Calculated properties

Formula	Symmetry	System	Theory	Unit-cell edge length a [Å]	Lattice constant b [Å]	c [Å]	Average bond length at the dopant site (6 nearest neighbors) [Å]	Atomic volume change ΔΩ/Ω0 [%]
SrPd3P	Pm	C substituting for P, 1 in 6	DFT-r2SCAN	4.375	4.357	4.843	2.120	-2.316